First-principles data

GGA-PBEsol predicts that WC-type NbN (P-6m2) (remark: without LO-TO splitting) has a highest optical phonon frequency at Γ of 548 1/cm.